Simulation summary

Formula  Space group  Theory  Result
K2NpBr2Cl4  C2/m  r²SCAN+rVV10  electron mass (at 19° from the normal to the bc plane) 6.8 m_e; electron mass (along b) 12 m_e; electron mass (at 19° from c) 18 m_e
SrZnOTe  P63mc  DFT (r2SCAN)  electron mass (in the ab plane) 0.23 m_e; electron mass (along c) 0.25 m_e
NaCO2Cl  C2/m  DFT (r2SCAN)  electron mass (at 7° from the normal to the ab plane) 0.50 m_e; electron mass (at 7° from a) 0.60 m_e; electron mass (along b) 0.70 m_e
Sn2GeTe3  Pm  r²SCAN+rVV10  electron mass (at 2° from c) 0.14 m_e; electron mass (along b) 0.21 m_e; electron mass (at 2° from the normal to the bc plane) 0.34 m_e
MgSc2F8  C2/m  DFT (r2SCAN)  electron mass (at 4° from c) 5.2 m_e; electron mass (along b) 8.1 m_e; electron mass (at 4° from the normal to the bc plane) 11 m_e
Tl3Sm2ErSe6  C2/m  r²SCAN+rVV10  electron mass (along a) 0.51 m_e; electron mass (along b) 0.59 m_e; electron mass (normal to the ab plane) 5.2 m_e
Sr3Os2O10  C2/m  DFT (r2SCAN)  electron mass (at 2° from the normal to the ab plane) 2.2 m_e; electron mass (along b) 5.6 m_e; electron mass (at 2° from a) 6.3 m_e
Ca2V2O7  P-1  DFT (r2SCAN)  electron mass (at 16° from the normal to the bc plane) 49 m_e
KTc(SO4)2  R-3  DFT (r2SCAN)  electron mass (in the ab plane) 6.9 m_e
Fr3Y(AsO4)2  P-3m1  DFT (r2SCAN)  electron mass (in the ab plane) 0.37 m_e; electron mass (along c) 0.40 m_e
AgCuAl2Se4  I-42m  DFT (r2SCAN)  electron mass (in the ab plane) 0.15 m_e; electron mass (along c) 0.22 m_e
RbNaTlBi  R3m  r²SCAN+rVV10  electron mass (in the ab plane) 0.29 m_e; electron mass (along c) 0.39 m_e
SrAl2P2  P63/mmc  DFT (r2SCAN)  electron mass (in the ab plane) 0.26 m_e; electron mass (along c) 3.8 m_e
Na3Np3HfS8  R-3m  DFT (r2SCAN)  electron mass (in the ab plane) 0.31 m_e; electron mass (along c) 1.8 m_e
C14H11NO2  P-1  r²SCAN+rVV10  electron mass (at 19° from b) 0.98 m_e; electron mass (at 6° from the normal to the bc plane) 2.0 m_e; electron mass (at 14° from [01−1]) 2.5 m_e
TlGeAsO6  P312  DFT (r2SCAN)  electron mass (in the ab plane) 0.20 m_e; electron mass (along c) 0.18 m_e
C10H16ClNO4  P21/m  r²SCAN+rVV10  electron mass (along a) 0.97 m_e; electron mass (along b) 17 m_e
Ba2Ca(VO)2(PO4)4  Pc  DFT (r2SCAN)  electron mass (along b) 40 m_e
(VO)2(SeO3)2·5H2O  C2/c  r²SCAN+U+rVV10  electron mass (at 26° from the normal to the ab plane) 8.8 m_e
Na2Er2B2TeO10  P21/c  DFT (r2SCAN)  electron mass (at 4° from the normal to the ab plane) 0.58 m_e; electron mass (along b) 0.67 m_e; electron mass (at 4° from a) 0.94 m_e
RbTl(SO4)2  R32  DFT (r2SCAN)  electron mass (in the ab plane) 1.6 m_e; electron mass (along c) 2.7 m_e
C20H16MnN6O10  P-1  r²SCAN+rVV10  electron mass (at 3° from c) 4.7 m_e; electron mass (at 7° from a) 8.8 m_e; electron mass (normal to the ac plane) 33 m_e
NaZn(OH)3·3H2O  P-1  r²SCAN+rVV10  electron mass (at 5° from a) 0.46 m_e; electron mass (at 9° from the normal to the ac plane) 0.55 m_e; electron mass (at 11° from c) 0.56 m_e
K3Hg2Cl7  I4/mmm  r²SCAN+rVV10  electron mass (in the ab plane) 0.34 m_e; electron mass (along c) 2.0 m_e
SrMg2VF8  Cmmm  r²SCAN+U  electron mass (along c) 0.55 m_e; electron mass (along b) 0.55 m_e; electron mass (along a) 0.56 m_e
Ba6Pd5O15  C2  DFT (r2SCAN)  electron mass (at 12° from [10−1]) 2.5 m_e; electron mass (along b) 5.0 m_e; electron mass (at 9° from [101]) 8.1 m_e
K2In2Te3  C2/m  r²SCAN+rVV10  electron mass (along b) 0.21 m_e; electron mass (along a) 0.21 m_e; electron mass (normal to the ab plane) 0.47 m_e
CaRhIrO6  P-31c  DFT (r2SCAN)  electron mass (in the ab plane) 5.7 m_e; electron mass (along c) 5.6 m_e
CdMoO2(PO4)  P21/c  r²SCAN+U  electron mass (along a) 18 m_e; electron mass (along b) 50 m_e
ZnMnF4  Cc  r²SCAN+U  electron mass (at 5° from a) 0.47 m_e; electron mass (along b) 0.49 m_e; electron mass (at 5° from the normal to the ab plane) 0.50 m_e
CaTiSn(PO4)3  R3c  r²SCAN+U  electron mass (in the ab plane) 0.59 m_e; electron mass (along c) 0.58 m_e
NaRa3RuO6  R-3c  DFT (r2SCAN)  electron mass (in the ab plane) 19 m_e; electron mass (along c) 20 m_e